* Mn2CrSbO6 [P21/c], (001) surface, ending in half a plane of Mn2O2 over 2 O, from the bulk band edges: r²SCAN+U ionization potential 5.45 eV
* β-vanadia, oxygen vacancy defect, 2e Wyckoff site, (x, y, z) = (0.68, 0.25, 0.0): r²SCAN+rVV10 with HSE06 band edges (remark: further charges may be stable) unpaired electrons (charge +2) 0.00, unpaired electrons (charge +1) 1
* cesium aluminum antimonide Cs₃Al₂Sb₃ [P2₁/m], antimony vacancy defect, 2e (0.68, 0.25, 0.27), under optimal growth conditions for forming this defect: r²SCAN+rVV10 with HSE06 band edges (remark: further charges may be stable) formation energy with Fermi level at valence band top (charge +3) 0.53 eV, formation energy with Fermi level at valence band top (charge +2) 0.55 eV, formation energy with Fermi level at valence band top (charge +1) 0.34 eV
* KGaBr₄ (potassium tetrabromogallate) [R3c], (112̄0)-oriented surface, top layer half a layer of Br, then half a layer of Br and K, from the bulk band edges: r²SCAN+rVV10 electron affinity 3.24 eV
* gallium aluminum telluride GaAlTe₃ [Cc], iron substitutional on gallium, under the most favorable growth conditions for the defect: r²SCAN+rVV10 with HSE06 band edges formation energy with Fermi level at valence band top (charge 0) 0.52 eV, formation energy with Fermi level at valence band top (charge -1) 1.09 eV, formation energy with Fermi level at valence band top (charge -2) 2.80 eV
* Zn2Si2SbAs3 [C2], (11-1) surface, ending in ZnSiSbAs over SiAs, from the bulk band edges: r2SCAN electron affinity 4.05 eV
* Mg₆S₅Se [C2/m], lithium substitutional on magnesium, 4i Wyckoff site with reduced coordinates (0.26, 0, 0.75): r²SCAN with HSE06 band edges (remark: further charges may be stable) transition level above valence band (0/-1) 0.52 eV, transition level below conduction band (0/-1) 3.02 eV
* Ga₂S₂Te [Cc], tellurium vacancy defect, under the most favorable growth conditions for the defect: r²SCAN+rVV10 with HSE06 band edges (remark: further charges may be stable) formation energy with Fermi level at valence band top (charge +2) 0.48 eV, formation energy with Fermi level at valence band top (charge +1) 1.99 eV, formation energy with Fermi level at valence band top (charge 0) 1.99 eV, formation energy with Fermi level at valence band top (charge -1) 3.70 eV, formation energy with Fermi level at valence band top (charge -2) 5.25 eV, formation energy with Fermi level at valence band top (charge -3) 8.12 eV